amorphous SiO2 with 4.1 OH per nm², reaction Mo(CO)6 → Mo(CO)5* + CO at a full inhibitor layer of trimethoxy(phenyl)silane (bound by SiPh(OMe)3 + H* → SiC8H11O2* + CH4O; 2.1 per nm²), 1.45 nm² cell
functional: r2SCAN+rVV10
remark: not checked against measurements; one patch of a glass that a learned potential made; the slab has a lower form
ΔE_rxn (separated reactants → adsorbed products): 1.10 eV
E(separated products) − E(separated reactants): 0.61 eV

NH2/NH3-terminated AlN(0001), with NH2 on 3/4 and NH3 on 1/4 of the topmost Al atoms, reaction N-H* + Mo(NMe2)4 → N-Mo(NMe2)3* + HNMe2 (Mo(NMe2)4 = tetrakis(dimethylamido)molybdenum), A = 1.00 nm² per cell
functional: rev-vdW-DF2//r2SCAN+rVV10
remark: not checked against measurements; a structure isn't fully relaxed; its electronic state is in doubt; the polar slab has an unscreened field
ΔE_rxn (separated reactants → adsorbed products): -0.40 eV
energy required to desorb the gaseous product: 0.35 eV